Computed values

With RPBE//rev-vdW-DF2, we obtain for NH2NH adsorbed on Ru(0001) precovered with 1.3 PhEt per nm² (1.59 nm² cell, PhEt: ethylbenzene) (remark: the same calculation in rev-vdW-DF2 missed its lab check on clean surfaces; the clean surface's cell may differ in width) a change in adsorption energy relative to the clean surface (positive = weaker binding) of 0.34 eV.